Computed values

* PdS3Se3Ta2, bismuth substituting for selenium (site 1 of 3) in a sheet, 1 in every 9 substituted: DFT (PBE) lattice constant a 3.327 Å, lattice constant b 18.75 Å, height between the outermost atoms 3.679 Å, mean distance from the doped site to its 3 nearest neighbours 2.925 Å, change in area per atom -0.430 %